crystal, system, method, remark, result
an isolated pair of neutral Rh and Os atoms, "lowest electronic state found, relative to the separate atoms", scalar-relativistic PBE0, not checked against measurements, interaction potential at an internuclear distance of 0.4 Å 7710.4 eV; interaction potential at an internuclear distance of 0.45 Å 5337.9 eV; interaction potential at an internuclear distance of 0.5 Å 3777.2 eV; interaction potential at an internuclear distance of 0.6 Å 2040.4 eV; interaction potential at an internuclear distance of 0.7 Å 1168.0 eV; interaction potential at an internuclear distance of 0.8 Å 678.4 eV
an isolated pair of neutral Ca and Hf atoms, "lowest electronic state found, relative to the separate atoms", scalar-relativistic r²SCAN, "not checked against measurements; lacks spin-orbit coupling, which matters here", interaction potential at an internuclear distance of 2.8 Å -0.639 eV
pair of neutral Si and Tc atoms in vacuum, "pair energy minus the sum of the isolated-atom energies, lowest state found", scalar-relativistic LDA, not checked against measurements, interaction potential at an internuclear distance of 1.1 Å 59.43 eV; interaction potential at an internuclear distance of 1.2 Å 36.17 eV; interaction potential at an internuclear distance of 1.3 Å 21.08 eV; interaction potential at an internuclear distance of 1.4 Å 11.60 eV; interaction potential at an internuclear distance of 1.5 Å 5.201 eV; interaction potential at an internuclear distance of 1.6 Å 0.897 eV
pair of neutral Co and Pb atoms in vacuum, "pair energy minus the sum of the isolated-atom energies, lowest state found", scalar-relativistic ωB97M-V, not checked against measurements, interaction potential at an internuclear distance of 0.35 Å 7862.0 eV; interaction potential at an internuclear distance of 0.4 Å 5373.7 eV; interaction potential at an internuclear distance of 0.45 Å 3801.8 eV; interaction potential at an internuclear distance of 0.5 Å 2747.4 eV; interaction potential at an internuclear distance of 0.6 Å 1464.7 eV; interaction potential at an internuclear distance of 0.7 Å 816.3 eV
single gas-phase pair of neutral B atoms, "pair energy minus the sum of the isolated-atom energies, lowest state found", scalar-relativistic PBE0, not checked against measurements, interaction potential at an internuclear distance of 0.25 Å 444.2 eV; interaction potential at an internuclear distance of 0.3 Å 297.3 eV; interaction potential at an internuclear distance of 0.35 Å 206.1 eV; interaction potential at an internuclear distance of 0.4 Å 147.8 eV; interaction potential at an internuclear distance of 0.45 Å 109.5 eV; interaction potential at an internuclear distance of 0.5 Å 83.46 eV
pair of neutral Al and Sb atoms in vacuum, "pair energy minus the sum of the isolated-atom energies, lowest state found", scalar-relativistic LDA, not checked against measurements, interaction potential at an internuclear distance of 1.2 Å 45.51 eV; interaction potential at an internuclear distance of 1.3 Å 30.31 eV; interaction potential at an internuclear distance of 1.4 Å 20.04 eV; interaction potential at an internuclear distance of 1.5 Å 12.88 eV; interaction potential at an internuclear distance of 1.6 Å 7.824 eV; interaction potential at an internuclear distance of 1.8 Å 1.779 eV
an isolated pair of neutral Kr and Ta atoms, "lowest electronic state found, relative to the separate atoms", scalar-relativistic MP2, "not checked against measurements; lacks spin-orbit coupling, which matters here", interaction potential at an internuclear distance of 3 Å 0.153 eV; interaction potential at an internuclear distance of 3.25 Å 0.063 eV; interaction potential at an internuclear distance of 3.5 Å 0.010 eV
an isolated pair of neutral Ne and Xe atoms, "lowest electronic state found, relative to the separate atoms", scalar-relativistic CCSD(T), the same calculation in r2SCAN missed its lab check on noble gases' repulsion below 80 eV, interaction potential at an internuclear distance of 0.2 Å 9633.3 eV; interaction potential at an internuclear distance of 0.25 Å 5940.0 eV; interaction potential at an internuclear distance of 0.3 Å 3945.1 eV; interaction potential at an internuclear distance of 0.35 Å 2757.7 eV; interaction potential at an internuclear distance of 0.4 Å 1967.5 eV; interaction potential at an internuclear distance of 0.5 Å 1052.9 eV
an isolated pair of neutral He and Mg atoms, "lowest electronic state found, relative to the separate atoms", scalar-relativistic MP2, not checked against measurements, interaction potential at an internuclear distance of 0.6 Å 63.92 eV; interaction potential at an internuclear distance of 0.7 Å 40.76 eV; interaction potential at an internuclear distance of 0.8 Å 25.96 eV; interaction potential at an internuclear distance of 0.9 Å 16.69 eV; interaction potential at an internuclear distance of 1 Å 10.91 eV; interaction potential at an internuclear distance of 1.1 Å 7.310 eV
an isolated pair of neutral Si and Te atoms, "lowest electronic state found, relative to the separate atoms", scalar-relativistic LDA, not checked against measurements, interaction potential at an internuclear distance of 0.6 Å 798.7 eV; interaction potential at an internuclear distance of 0.7 Å 486.4 eV; interaction potential at an internuclear distance of 0.8 Å 296.2 eV; interaction potential at an internuclear distance of 0.9 Å 185.4 eV; interaction potential at an internuclear distance of 1 Å 120.1 eV; interaction potential at an internuclear distance of 1.1 Å 79.71 eV
pair of neutral Cu and Y atoms in vacuum, "pair energy minus the sum of the isolated-atom energies, lowest state found", scalar-relativistic PBE0, not checked against measurements, interaction potential at an internuclear distance of 1.2 Å 44.87 eV; interaction potential at an internuclear distance of 1.3 Å 28.25 eV; interaction potential at an internuclear distance of 1.4 Å 17.75 eV; interaction potential at an internuclear distance of 1.5 Å 11.12 eV; interaction potential at an internuclear distance of 1.6 Å 6.924 eV; interaction potential at an internuclear distance of 1.8 Å 2.357 eV
pair of neutral Li and Br atoms in vacuum, "pair energy minus the sum of the isolated-atom energies, lowest state found", scalar-relativistic LDA, not checked against measurements, interaction potential at an internuclear distance of 0.35 Å 634.7 eV; interaction potential at an internuclear distance of 0.4 Å 467.0 eV; interaction potential at an internuclear distance of 0.45 Å 347.6 eV; interaction potential at an internuclear distance of 0.5 Å 259.9 eV; interaction potential at an internuclear distance of 0.6 Å 148.9 eV; interaction potential at an internuclear distance of 0.7 Å 89.61 eV
pair of neutral Li and Be atoms in vacuum, "pair energy minus the sum of the isolated-atom energies, lowest state found", scalar-relativistic PBE0, not checked against measurements, interaction potential at an internuclear distance of 2 Å 0.059 eV; interaction potential at an internuclear distance of 2.2 Å -0.321 eV
pair of neutral Cs and Hg atoms in vacuum, "pair energy minus the sum of the isolated-atom energies, lowest state found", scalar-relativistic MP2, not checked against measurements, interaction potential at an internuclear distance of 1.6 Å 34.31 eV; interaction potential at an internuclear distance of 1.8 Å 17.33 eV; interaction potential at an internuclear distance of 2 Å 9.233 eV; interaction potential at an internuclear distance of 2.2 Å 5.158 eV; interaction potential at an internuclear distance of 2.4 Å 2.989 eV; interaction potential at an internuclear distance of 2.6 Å 1.768 eV
an isolated pair of neutral Na atoms, "lowest electronic state found, relative to the separate atoms", scalar-relativistic r²SCAN, not checked against measurements, interaction potential at an internuclear distance of 0.35 Å 846.9 eV; interaction potential at an internuclear distance of 0.4 Å 598.6 eV; interaction potential at an internuclear distance of 0.45 Å 436.0 eV; interaction potential at an internuclear distance of 0.5 Å 327.3 eV; interaction potential at an internuclear distance of 0.6 Å 202.7 eV; interaction potential at an internuclear distance of 0.7 Å 141.0 eV
pair of neutral Cd and Bi atoms in vacuum, "pair energy minus the sum of the isolated-atom energies, lowest state found", scalar-relativistic ωB97M-V, not checked against measurements, interaction potential at an internuclear distance of 0.4 Å 8717.9 eV; interaction potential at an internuclear distance of 0.45 Å 6113.4 eV; interaction potential at an internuclear distance of 0.5 Å 4439.2 eV; interaction potential at an internuclear distance of 0.6 Å 2509.1 eV; interaction potential at an internuclear distance of 0.7 Å 1460.2 eV; interaction potential at an internuclear distance of 0.8 Å 875.5 eV